Computed values

[PET-MAD-S 1.6 (machine-learned potential)] FeB-type LaSi (001) surface (#62), slab thickness = 9.0 Å: surface formation energy = 1.25 J/m²
[r2SCAN meta-GGA] rhombohedral La4Te3S (11-20) surface (#166), slab thickness = 10.9 Å: surface formation energy = 0.82 J/m²
[LDA (VWN)] orthorhombic IrRh (110) surface (#59), slab thickness = 11.0 Å (remark: doubtful: it includes the strain energy of another functional's geometry): surface formation energy = 2.79 J/m²
[vdW-DF3-opt2] tetragonal Pt5Au4 (110) surface (#139), slab thickness = 12.0 Å (remark: doubtful: it includes the strain energy of another functional's geometry): surface formation energy = 1.65 J/m²